DFT results

1. I5KRb4(110) in #139, 14.5 Å film: HSEsol theoretical smallest direct gap 4.733 eV
2. Mo3Se6Te2Ti in #44, Br substituting for Se (next to 3 Mo), 1 in 12: HSE06+D3(BJ) density of states within about 0.4 eV of the Fermi level 0.124 states/eV per atom
3. ClF2NaSn(001) in #11, 7.7 Å film: LDA ionization potential 6.14 eV
4. InN4ScY2(100) in #25, 11.9 Å film: PBEsol ionization potential 3.67 eV
5. ClHgTl, slab model of the (100) surface, about 9 Å thick (on the ordered crystal's own axes), with F for the outermost Cl: PBEsol ionization potential 4.77 eV
6. B2 VRu in Pm-3m, Mo substituting for Ru, 1 in 16: r2SCAN+rVV10 density of states within about 0.4 eV of the Fermi level 1.292 states/eV per atom
7. BiNiSe in #198, neutral Bi-on-Ni antisite, 24-atom cell, from the pure elements: LDA (remark: doubtful: it includes the strain energy of another functional's geometry) defect formation energy 1.40 eV
8. AcLaS4, slab model of the (010) surface, about 8 Å thick (on the ordered crystal's own axes), with Lu for the outermost Ac: HISS ionization potential 5.57 eV
9. TaNb2Mo2Si10 in Fmmm, neutral Nb vacancy, 45-atom cell, from the pure elements: PET-OMat-S (machine-learned potential) defect formation energy 4.16 eV
10. Hg2S3SeZn2(010) in #8, 10.0 Å film: WC ionization potential 5.60 eV
11. CoSi2TaZr in #119, Fe substituting for Co, 1 in 5: HSE06 density of states within about 0.4 eV of the Fermi level 0.345 states/eV per atom, spin polarisation near the Fermi level 9.08 %, net spin moment of the cell 11.24 μB, largest spin moment on one atom 2.892 μB
12. CoNiSi in #62: r2SCAN energy of formation -0.39 eV per atom
13. Se4Sn5(010) in #14, 5.7 Å film: r2SCAN (remark: doubtful: it includes the strain energy of another functional's geometry) surface energy 0.34 J/m²
14. Al4Ca2GePd3 in #115, Sr substituting for Ca, 1 in 8: GAM (remark: doubtful: it includes the strain energy of another functional's geometry) substitution energy 0.12 eV
15. Bi2ClScSe4 in #12: PBEsol mean distance from Se to its 3 nearest neighbours 2.747 Å
16. D019 Co3Mo(0001) in #194, 6.0 Å film: EAM (force field) surface energy 1.83 J/m²
17. HfO8Si2Ti(010) in #71, 9.4 Å film: PBEsol ionization potential 7.47 eV
18. BeTe4Zn3(100) in #121, 11.9 Å film: r2SCAN electron affinity 4.37 eV
19. rutile vanadium dioxide in #136, Rh substituting for vanadium, 1 in 8: r2SCAN lattice constant a 4.561 Å, lattice constant c 2.840 Å, mean distance from the doped site to its 6 nearest neighbours 2.015 Å, change in volume per atom 1.263 %
20. CsCl-type cobalt monosilicide, Zn substituting for Co, 1 in 16: MS-B86bl (remark: doubtful: it includes the strain energy of another functional's geometry) substitution energy 3.49 eV
21. Ag2BrCl(110) in #122, 10.6 Å film: PET-MAD-S 1.6 (machine-learned potential) surface energy 0.08 J/m²
22. Fe5Sb4 in #87: PBEsol bulk modulus 94 GPa
23. AsSc4Te3 in #139: PBEsol elastic constant C33 144.0 GPa, elastic constant C44 22.52 GPa, Poisson's ratio (Hill average) 0.281, longitudinal speed of sound in a polycrystal 4.651 km/s, transverse speed of sound in a polycrystal 2.568 km/s, elastic Debye temperature 297.8 K
24. Ba2Ga3Mg6 in #157, Si substituting for Ga, 1 in 9: r2SCAN density of states within about 0.4 eV of the Fermi level 0.589 states/eV per atom